C8H2Ni2O6 (R-3) by r2SCAN+rVV10 shifted to the HSE06 gap => photon energy hν at the 1 per micron onset of direct absorption 2.89 eV, theoretical absorption onset relative to the band gap 0.01 eV, photon energy hν at the 10 per micron onset of direct absorption 2.97 eV, 589 nm absorption coefficient due to k-conserving transitions 0.00 per μm, maximum theoretical PV efficiency for a 0.5-micrometer-thick absorber (direct absorption only) 4.2 %
Mn6O16Zn3 (P21, No. 4) by r2SCAN+U => average electron effective mass 19.00 m_e
CoO8Tc2 (P-3m1, No. 164) by r2SCAN+U+rVV10 => mean local plus induced spin moment per Co atom 3 μB
Au2Bi2Pd (C2/m, No. 12) by r²SCAN => Bader partial charge averaged over Pd sites -0.29 e, Bader partial charge averaged over Au sites -0.45 e, Bader partial charge averaged over Bi sites 0.59 e